TiNbNi2 (space group Pm); r2SCAN; net spin moment 0.00 μB per atom
orthorhombic sodium beryllium oxide Na$_{2}$BeO$_{2}$ (space group Ibam, orthorhombic); r2SCAN; net spin moment 0.00 μB per atom
tetragonal cesium mercury fluoride CsHgF$_{2}$ (space group P$\bar{4}$m2, tetragonal); HSEsol; net spin moment 0.00 μB per atom
tetragonal SiS$_{2}$; r2SCAN+rVV10; net spin moment 0.00 μB per atom
VOSe (space group C2/m); r2SCAN+rVV10; net spin moment 0.00 μB per atom
monoclinic zinc beryllium oxide Zn$_{3}$Be$_{2}$O$_{5}$ (space group P2$_{1}$/c, monoclinic); r2SCAN; net spin moment 0.00 μB per atom
trigonal titanium vanadium nitride TiV$_{2}$N$_{3}$ (space group P$\bar{3}$m1, trigonal); r2SCAN; net spin moment 0.00 μB per atom
Ga2MoO6 (space group P42/mnm); r2SCAN; net spin moment 0.00 μB per atom
Ag2IrWO6 (space group Cmcm); r2SCAN; net spin moment 0.00 μB per atom
tetragonal Sc-Ag-Ga-Bi compound ScAg$_{3}$GaBi$_{3}$ (space group P4/nmm, tetragonal); r2SCAN+rVV10; net spin moment 0.00 μB per atom
CrFeGe (space group P4/nmm); r2SCAN; net spin moment 0.00 μB per atom
orthorhombic barium iron telluride BaFeTe$_{3}$ (space group Cmce, orthorhombic); r2SCAN; net spin moment 0.00 μB per atom
hexagonal beryllium tungsten molybdenum nitride Be$_{3}$WMo$_{2}$N$_{6}$ (space group P6$_{3}$cm, hexagonal); r2SCAN; net spin moment 0.00 μB per atom
monoclinic F1 Mg2 Se4 V1 (space group Pm, monoclinic); r2SCAN+rVV10 (remark: the magnetic order is undecided); net spin moment 0.22 μB per atom
monoclinic S6 Sb2 Si1 (space group P2/c, monoclinic); r2SCAN+rVV10; net spin moment 0.00 μB per atom
WRe4C2N (space group P-6m2); r2SCAN; net spin moment 0.00 μB per atom
rhombohedral scandium gallium oxide Sc$_{3}$GaO$_{4}$ (space group R$\bar{3}$, rhombohedral); r2SCAN; net spin moment 0.00 μB per atom
orthorhombic vanadium chromium germanide VCrGe$_{2}$ (space group Pnma, orthorhombic); r2SCAN; net spin moment 0.00 μB per atom
orthorhombic yttrium nickel fluoride YNi$_{2}$F$_{7}$ (space group Pnma, orthorhombic); r2SCAN+U; net spin moment 0.00 μB per atom
monoclinic gallium tin tantalum sulfide GaSnTaS$_{5}$ (space group P2$_{1}$/c, monoclinic); r2SCAN+rVV10; net spin moment 0.00 μB per atom
Hf2MoO7 (space group P-1); r2SCAN+rVV10; net spin moment 0.00 μB per atom
hexagonal lithium lanthanum germanide LiLaGe (space group P6$_{3}$mc, hexagonal); r2SCAN; net spin moment 0.00 μB per atom
orthorhombic titanium tungsten oxide TiW$_{2}$O$_{6}$ (space group Pmn2$_{1}$, orthorhombic); r2SCAN+U; net spin moment 0.00 μB per atom
tetragonal copper zinc oxide CuZn$_{3}$O$_{3}$ (space group P4/nmm, tetragonal); r2SCAN; net spin moment 0.00 μB per atom